Simulation summary

Q: What does r2SCAN+rVV10 give for 2H-WS2 (P63/mmc) with a substitutional P_S density of 7.7×10²⁰ cm⁻³ (2.08% of the S sublattice) (bulk layered crystal, periodic array of neutral dopants, at the undoped r2SCAN+rVV10 lattice, site symmetry 3m) (remark: not checked against measurements)?
A: The mean nearest-neighbor distance of P is 2.427 Å, the displacement of P from the lattice site is 0.05 Å and the mean nearest-neighbor distance of the replaced atom in the undoped host is 2.409 Å.

Task: estimate the r2SCAN+rVV10 result for 2H-WSe2 (P63/mmc) with 6.25% of the Se atoms replaced by P (2.0×10²¹ cm⁻³) (bulk layered crystal, periodic array of neutral dopants, at the undoped r2SCAN+rVV10 lattice, site symmetry 3m) (remark: not checked against measurements).
Answer: mean nearest-neighbor distance of P 2.401 Å, displacement of P from the lattice site 0.09 Å and mean nearest-neighbor distance of the replaced atom in the undoped host 2.533 Å

Task: estimate the r2SCAN meta-GGA result for 3C-SiC:P (F-43m, [P] = 1.5×10²¹ cm⁻³, 3.12% of C sites) (ordered neutral dopants, r2SCAN lattice parameters of the pristine host, site symmetry -43m) (remark: not checked against measurements).
Answer: mean nearest-neighbor distance of P 2.140 Å, displacement of P from the lattice site 0.00 Å and mean nearest-neighbor distance of the replaced atom in the undoped host 1.887 Å

Task: estimate the r2SCAN meta-GGA result for P-substituted SiGe (F-43m, 1.56% P occupancy on the Ge site, 3.7×10²⁰ cm⁻³) (ordered alloy, periodic dopants (q = 0, site sym. -43m), undoped r2SCAN cell) (remark: not checked against measurements).
Answer: mean nearest-neighbor distance of P 2.360 Å, displacement of P from the lattice site 0.00 Å and mean nearest-neighbor distance of the replaced atom in the undoped host 2.402 Å

Q: What does r2SCAN meta-GGA give for Fd-3m Ge_(1−x)P_x with x = 0.781% (3.4×10²⁰ substitutional P atoms per cm³) (ordered neutral dopants, r2SCAN lattice parameters of the pristine host, site symmetry -43m) (remark: not checked against measurements)?
A: The mean nearest-neighbor distance of P is 2.433 Å, the displacement of P from the lattice site is 0.00 Å and the mean nearest-neighbor distance of the replaced atom in the undoped host is 2.458 Å.

Task: estimate the r2SCAN meta-GGA result for SiGe (F-43m) with P on 3.12% of the Ge sites (7.3×10²⁰ cm⁻³) (ordered alloy, periodic array of neutral dopants, at the undoped r2SCAN lattice, site symmetry -43m) (remark: not checked against measurements).
Answer: mean nearest-neighbor distance of P 2.357 Å, displacement of P from the lattice site 0.00 Å and mean nearest-neighbor distance of the replaced atom in the undoped host 2.402 Å

Task: estimate the r2SCAN meta-GGA result for phosphorus-doped 3C-SiC (F-43m) with [P_Si] = 7.6×10²⁰ cm⁻³ (1.56% of that sublattice) (ordered neutral dopants, r2SCAN lattice parameters of the pristine host, site symmetry -43m) (remark: not checked against measurements).
Answer: mean nearest-neighbor distance of P 1.825 Å, displacement of P from the lattice site 0.00 Å and mean nearest-neighbor distance of the replaced atom in the undoped host 1.887 Å

Task: estimate the r2SCAN meta-GGA result for 4H-SiC:P (P63mc, [P] = 1.0×10²¹ cm⁻³, 2.08% of C sites) (periodic array of neutral dopants, site beside 4 Si (hexagonal), at the undoped r2SCAN lattice, site symmetry 3m) (remark: not checked against measurements; another form is close in energy, and other methods may prefer it).
Answer: mean nearest-neighbor distance of P 2.148 Å, shortest nearest-neighbor distance of P 2.145 Å, longest nearest-neighbor distance of P 2.157 Å, displacement of P from the lattice site 0.00 Å, mean nearest-neighbor distance of the replaced atom in the undoped host 1.886 Å and mean linear lattice strain if the cell were freed 0.417 %